DFT results

formula; space group; system; functional; length of the most stretched Zr–C bond at 17.5% shear strain [Å]; length of the most stretched Zr–C bond at 21% shear strain [Å]; length of the most stretched Zr–C bond at 24.5% shear strain [Å]; length of the most stretched Zr–C bond at 28% shear strain [Å]; length of the most stretched Zr–C bond at 31.5% shear strain [Å]
ZrC; Fm-3m; under (001)[110] shear, all other stress components relaxed; r2SCAN; 2.415; 2.445; 2.484; 2.527; 2.575